| Formula | Space group | System | Theory | Remark | Result |
|---|---|---|---|---|---|
| BaSr | P-6m2 | - | PET-OMat-S (machine-learned potential) | - | energy of formation 0.01 eV per atom |
| W₂NbMoC₂ | #6 | - | OFR2 | doubtful: it includes the strain energy of another functional's geometry | energy of formation -0.22 eV per atom |
| Zn₂AuSrGe | #107 | - | vdW-DF-C09 | - | energy of formation -0.49 eV per atom |
| Zn₅Cd₃S₆Se₂ | #156 | - | sX-LDA | - | computed smallest direct gap 1.482 eV |
| Sn₃Ag₂Ca | #191 | - | HSEsol | without LO-TO splitting | top optical phonon 189 cm⁻¹ |
| BiAlScLiO₆ | #146 | under uniaxial strain of -1.5% in the [1-100] direction | r²SCAN+SOC | - | computed smallest direct gap 1.870 eV |
| Zn₅S₃SeTe | #160 | - | r2SCAN meta-GGA | - | mean electron mass 0.16 electron masses |
| Ti2TaVC4 | R-3m | - | DFT-LDA | doubtful: it includes the strain energy of another functional's geometry | energy of formation -0.77 eV per atom |
| AlBAsSb | Pmm2 | +0.5% biaxial strain in the (001) plane | r2SCAN meta-GGA | - | density of states within about 0.2 eV of the Fermi level 0.034 states/eV per atom; energy relative to the unstrained cell 0.459 meV/atom; mean in-plane stress, positive in tension 0.728 GPa |
| KAsS2 | P-3m1 | - | HSE06 hybrid DFT | - | computed smallest direct gap 2.385 eV; median energy of the optical transitions 4.403 eV |
| beryllium telluride | #136 | - | GGA-PBEsol | - | volume 23.2 Å³ per atom |
| CaMgBiI | R-3m | - | r²SCAN+D3(BJ) | - | energy of formation -1.22 eV per atom |